Simulation summary

compound	space group	case	functional	remark	result
Hf2TaNbGe2	Immm	(001) surface plane, 14.7 Å film	N12	-	electronic density of states near the Fermi level (within about 0.2 eV) 0.607 states/eV per atom
HfSbSe4	C2/m	two-dimensional structure, 4 layers	r2SCAN	-	electronic density of states near the Fermi level (within about 0.2 eV) 0.317 states/eV per atom
NiAgBi2	P-3m1	-	vdW-DF-cx	-	electronic density of states near the Fermi level (within about 0.2 eV) 0.403 states/eV per atom; average band velocity magnitude at E_F 6.911 10⁵ m/s
Nb6WPt	I4/mmm	-	LDA	-	electronic density of states near the Fermi level (within about 0.2 eV) 0.768 states/eV per atom
Y2Co2Ga	Cmmm	(100) surface, 7.4 Å film	GAM	-	electronic density of states near the Fermi level (within about 0.2 eV) 1.060 states/eV per atom; degree of spin polarisation around E_F -40.28 %; max. atomic spin moment m_s 1.286 μ_B
SrYGa4	I-4m2	(100) surface plane, 8.4 Å film	r²SCAN+SOC	-	electronic density of states near the Fermi level (within about 0.2 eV) 0.507 states/eV per atom
LaZrPd2Sb2	P-3m1	(11-20) surface plane, 9.1 Å film	HSE06	-	electronic density of states near the Fermi level (within about 0.2 eV) 0.508 states/eV per atom
MnAu3	P63/mmc	(0001) surface plane, 11.7 Å film	optPBE-vdW	not the ground state	electronic density of states near the Fermi level (within about 0.2 eV) 0.474 states/eV per atom; max. atomic spin moment m_s 4.081 μ_B